Simulation summary

We ran PBEsol on monoclinic SrSnTe2 in Cm, #8 and found that its E_form is -1.0 eV/atom. We ran HISS on orthorhombic In2GaBBi2Sb2 in Pmm2, #25 and found that its electronic DOS in a window of about ±0.2 eV centered on the Fermi energy is 0.028 states/eV per atom. When hexagonal CdCu6In in P-6m2, #187 is calculated with PET-OMAD-S (machine-learned potential), the C44 is 40.55 GPa, the Poisson's ratio (Voigt–Reuss–Hill average) is 0.357, the polycrystalline longitudinal sound velocity is 4.369 km/s, the transverse elastic wave velocity in the polycrystal is 2.062 km/s and the Debye temperature from elastic constants is 290.1 K. We ran AM05 on tetragonal KNaMg2Bi2 in P4mm, #99 and found that its mean atomic volume is 32 Å^3/atom.